alpha-Al2O3, defect pair of a Ge-on-Al substitution and a Ge-on-Al substitution (GeAl–GeAl), in its lowest form at each charge
functional: HSE
remark: the pair may not be bound; not checked against measurements
relaxation volume (charge +2, Fermi level at the valence band top): 4.0 Å³
relaxation volume (charge +2, Fermi level at the conduction band bottom): 20.5 Å³
slope of the formation energy with tensile biaxial strain in the (001) plane (charge +2, Fermi level at the valence band top): 60 meV/%
slope of the formation energy with tensile strain under uniaxial stress along [100] (charge +2, Fermi level at the valence band top, minimum over orientations): 20 meV/%
slope of the formation energy with tensile strain under uniaxial stress along [100] (charge +2, Fermi level at the valence band top, maximum over orientations): 21 meV/%

bixbyite Sc2O3, defect pair of a Mg-on-Sc substitution and a N-on-O substitution (MgSc–NO), in its lowest form at each charge
functional: HSE
remark: not checked against measurements
relaxation volume (charge +1, Fermi level at the valence band top): 1.5 Å³
relaxation volume (charge +1, Fermi level at the conduction band bottom): 2.8 Å³

rutile SnO2 [P42/mnm], defect pair of a Nb-on-Sn substitution and a Zn-on-Sn substitution (NbSn–ZnSn), in its lowest form at each charge
functional: r²SCAN
remark: not checked against measurements
relaxation volume (charge -1, Fermi level at the valence band top): -0.4 Å³
relaxation volume (charge -1, Fermi level at the conduction band bottom): -9.0 Å³
slope of the formation energy with tensile biaxial strain in the (001) plane (charge -1, Fermi level at the valence band top): -22 meV/%
slope of the formation energy with tensile strain under uniaxial stress along [100] (charge -1, Fermi level at the valence band top): -4 meV/%

monoclinic ZrO2, defect pair of a Ti-on-Zr substitution and an O vacancy (TiZr–VO), in its lowest form at each charge
functional: DD-r2SCAN
remark: not checked against measurements
relaxation volume (charge 0): -4.0 Å³

bixbyite In2O3, defect pair of a Hf-on-In substitution and an O self-interstitial (Hf_In–O_i), in its lowest form at each charge
functional: DD-r2SCAN
remark: the pair may not be bound; not checked against measurements
relaxation volume (charge +2, Fermi level at the valence band top): 9.5 Å³
relaxation volume (charge +2, Fermi level at the conduction band bottom): 20.9 Å³

diamond cubic Si [Fd-3m], defect pair of a substitutional Se impurity and an interstitial O atom (Se_Si–O_i), in its lowest form at each charge
functional: HSE
relaxation volume (charge +2, Fermi level at the valence band top): 16.9 Å³
relaxation volume (charge +2, Fermi level at the conduction band bottom): 11.2 Å³
slope of the formation energy with tensile biaxial strain in the (001) plane (charge +2, Fermi level at the valence band top, minimum over orientations): -132 meV/%
slope of the formation energy with tensile biaxial strain in the (001) plane (charge +2, Fermi level at the valence band top, maximum over orientations): -125 meV/%
slope of the formation energy with tensile strain under uniaxial stress along [110] (charge +2, Fermi level at the valence band top, minimum over orientations): -114 meV/%
slope of the formation energy with tensile strain under uniaxial stress along [110] (charge +2, Fermi level at the valence band top, maximum over orientations): -10 meV/%

cubic diamond (C), defect pair of a substitutional S impurity and a substitutional S impurity (SC–SC), in its lowest form at each charge
functional: r²SCAN
relaxation volume (charge +2, Fermi level at the valence band top): 17.9 Å³
relaxation volume (charge +2, Fermi level at the conduction band bottom): 19.5 Å³
slope of the formation energy with tensile biaxial strain in the (001) plane (charge +2, Fermi level at the valence band top): -898 meV/%
slope of the formation energy with tensile strain under uniaxial stress along [110] (charge +2, Fermi level at the valence band top, minimum over orientations): -477 meV/%
slope of the formation energy with tensile strain under uniaxial stress along [110] (charge +2, Fermi level at the valence band top, maximum over orientations): -409 meV/%

β-Si3N4 [P63/m], defect pair of a Si-on-N antisite and a Si-on-N antisite (SiN–SiN), in its lowest form at each charge
functional: HSE
remark: not checked against measurements
relaxation volume (charge 0): 32.1 Å³
slope of the formation energy with tensile biaxial strain in the (001) plane (charge 0): -1179 meV/%
slope of the formation energy with tensile strain under uniaxial stress along [100] (charge 0): -340 meV/%